DFT results

Crystal, Case, Functional, Remark, Quadrupole coupling C_Q of ⁶⁷Zn [MHz]
a-InGaZnO4 obtained at a quenching rate of 270 K ps⁻¹, "Zn atom (bonded to 4 O; 2.48 Å from the defect) at an O vacancy holding two H (charge +2; as one H on metal and a hydroxyl; the missing O was bonded to 2 In and 2 Ga; nearest metals Ga at 1.8 Å, In at 2.0 Å, Ga at 2.4 Å, In at 2.6 Å and In at 3.7 Å)", HSE06 on r²SCAN geometries, "such values missed their lab check; a learned potential made the glass; the sign means little, as η is near 1", -41.9